Simulation summary

hybrid DFT (HSE06) run on Nb3N2 in Immm, temperature: 300 finished: HSE06-BTE ratio of four-phonon to total scattering for heat-conducting modes at T = 300 K = 22.7 %, phonon mean-free-path at a normalised accumulated thermal conductivity of 0.5 at 300 K (Peierls–Boltzmann equation, HSE06) = 38.9 nm, κL enhancement of the isotopically pure crystal over natural abundance at 300 K in HSE06 = 0.7 %
hybrid DFT (HSE06) run on CuNbO3F in P-1, temperature: 300 finished: HSE06-BTE ratio of four-phonon to total scattering for heat-conducting modes at T = 300 K = 14.1 %, phonon mean-free-path at a normalised accumulated thermal conductivity of 0.5 at 300 K (Peierls–Boltzmann equation, HSE06) = 23.5 nm
HSE06+D3 run on bismuth antimonide (BiSb) in R3m, temperature: 300 finished: HSE06-BTE ratio of four-phonon to total scattering for heat-conducting modes at T = 300 K = 22.8 %, phonon mean-free-path at a normalised accumulated thermal conductivity of 0.5 at 300 K (Peierls–Boltzmann equation, HSE06) = 37.9 nm
hybrid DFT (HSE06) run on NiTiTeO6 in P42nm, temperature: 300, grain: 50 finished: HSE06-BTE ratio of four-phonon to total scattering for heat-conducting modes at T = 300 K = 3.2 %, phonon mean-free-path at a normalised accumulated thermal conductivity of 0.5 at 300 K (Peierls–Boltzmann equation, HSE06) = 78.9 nm, κL/κL,bulk for a grain size of 50 nm (HSE06, 300 K) = 44.2 %